DFT results

Task: estimate the DFT-r2SCAN result for Bi$_2$S$_5$ (bismuth sulfide) (space group C2, No. 5).
Answer: total magnetic moment per atom 0.00 Bohr magnetons per atom

Task: estimate the r2SCAN+rVV10 result for Rb$_2$TiNbSe$_4$ (rubidium titanium niobium selenide) (space group P3m1, No. 156).
Answer: density 5.38 g/cm³, energy relative to the most stable decomposition products 84 meV per atom, cohesive energy per atom 4.29 eV atom⁻¹ and N(E$_F$) 0.12 per eV per atom